Simulation summary

Q: What does GGA-PBEsol give for a Pt₂Te(0001) slab [P6₃/mmc] (t_film = 4.3 Å)?
A: The electron work function is 5.14 eV.

Task: estimate the HSE result for the (001) surface of Pd3Cu2 [P4/mmm] (9.0 Å film).
Answer: electron work function 5.09 eV

Task: estimate the GGA-PBEsol result for a VRu₃Ge₂(101) slab [P4/mmm] (t_film = 8.5 Å).
Answer: electron work function 4.48 eV

Q: What does r²SCAN give for the (11-20) surface of MgHf2C [R3m] (4.9 Å film)?
A: The electron work function is 3.35 eV.

Task: estimate the r²SCAN+D3(BJ) result for a nanosheet of PtPdTe₃S [P3m1] (2-layer slab) (remark: doubtful).
Answer: electron work function 4.54 eV

Task: estimate the HSE result for a NiAgF₂(11-20) slab [R-3m] (t_film = 4.4 Å).
Answer: electron work function 3.21 eV

Q: What does DFT-LDA give for an YRh₂Sn(100) slab [I4/mmm] (t_film = 8.9 Å)?
A: The electron work function is 3.87 eV.

Q: What does r²SCAN+SOC give for a Nb₂ZnAl₃(10-10) slab [P6₃/mmc] (t_film = 4.4 Å)?
A: The electron work function is 4.36 eV.

Task: estimate the r²SCAN result for the (001) surface of MgHfSb [P4/nmm] (22.0 Å film).
Answer: electron work function 3.82 eV

Task: estimate the GGA-PBEsol result for the (010) surface of RuNi5 [Pmmn] (11.2 Å film).
Answer: electron work function 4.95 eV

Task: estimate the mBEEF result for a Sc₂Au₃In(10-10) slab [P-3m1] (t_film = 4.1 Å).
Answer: electron work function 3.87 eV

Task: estimate the r²SCAN result for a SrMgAu₂Ga₂(10-10) slab [P-3m1] (t_film = 11.6 Å).
Answer: electron work function 4.36 eV

Task: estimate the r²SCAN result for a RhBi₂(010) slab [P-1] (t_film = 12.8 Å).
Answer: electron work function 4.22 eV

Q: What does r²SCAN+SOC give for a WPd₅Cu₄(110) slab [P4/mmm] (t_film = 7.9 Å)?
A: The electron work function is 4.84 eV.

Task: estimate the r²SCAN+D4 result for the (100) surface of In3AsSb2 [C2/m] (9.1 Å film).
Answer: electron work function 4.37 eV

Task: estimate the DFT-LDA result for the (110) surface of TiFeIrGa [F-43m] (10.5 Å film).
Answer: electron work function 4.65 eV